Crystal  Space group  Method  Result
CoZn3Ca8Si8O28  P-4  r2SCAN+U  average partial charge on calcium by Bader partitioning 1.66 e; average partial charge on zinc by Bader partitioning 1.35 e; average partial charge on cobalt by Bader partitioning 1.38 e; average partial charge on silicon by Bader partitioning 3.30 e; average partial charge on oxygen by Bader partitioning -1.61 e
UPa3Cs4S12  Im-3m  r2SCAN+rVV10  average partial charge on cesium by Bader partitioning 0.82 e; average partial charge on protactinium by Bader partitioning 2.35 e; average partial charge on uranium by Bader partitioning 2.19 e; average partial charge on sulfur by Bader partitioning -1.04 e
AuNiY  C2/m  r2SCAN meta-GGA  average partial charge on yttrium by Bader partitioning 1.72 e; average partial charge on nickel by Bader partitioning -0.64 e; average partial charge on gold by Bader partitioning -1.08 e
AlPd2Pr  Pnma  r2SCAN meta-GGA  average partial charge on praseodymium by Bader partitioning 1.53 e; average partial charge on palladium by Bader partitioning -1.46 e; average partial charge on aluminum by Bader partitioning 1.38 e
C9H6O8Pb2  P-1  r2SCAN+rVV10  average partial charge on lead by Bader partitioning 1.47 e; average partial charge on hydrogen by Bader partitioning 0.37 e; average partial charge on carbon by Bader partitioning 0.55 e; average partial charge on oxygen by Bader partitioning -1.26 e
CrFeCuO4  P4122  r2SCAN+U  average partial charge on copper by Bader partitioning 1.24 e; average partial charge on iron by Bader partitioning 1.82 e; average partial charge on chromium by Bader partitioning 1.88 e; average partial charge on oxygen by Bader partitioning -1.24 e
HfIrPdZn  F-43m  r2SCAN meta-GGA  average partial charge on hafnium by Bader partitioning 1.82 e; average partial charge on iridium by Bader partitioning -1.48 e; average partial charge on palladium by Bader partitioning -0.72 e; average partial charge on zinc by Bader partitioning 0.38 e
AgGa2  P-3m1  r2SCAN meta-GGA  average partial charge on silver by Bader partitioning -0.19 e; average partial charge on gallium by Bader partitioning 0.09 e
Co5Ga6  Immm  r2SCAN meta-GGA  average partial charge on cobalt by Bader partitioning -0.35 e; average partial charge on gallium by Bader partitioning 0.29 e
Cu2NaKSe2  P-3m1  r2SCAN meta-GGA  average partial charge on potassium by Bader partitioning 0.78 e; average partial charge on sodium by Bader partitioning 0.85 e; average partial charge on copper by Bader partitioning 0.20 e; average partial charge on selenium by Bader partitioning -1.02 e
RhWNb4  P2/m  r2SCAN meta-GGA  average partial charge on niobium by Bader partitioning 0.53 e; average partial charge on tungsten by Bader partitioning -0.82 e; average partial charge on rhodium by Bader partitioning -1.30 e
CoZr2Ge2  C2/m  r2SCAN meta-GGA  average partial charge on zirconium by Bader partitioning 1.42 e; average partial charge on cobalt by Bader partitioning -0.51 e; average partial charge on germanium by Bader partitioning -1.16 e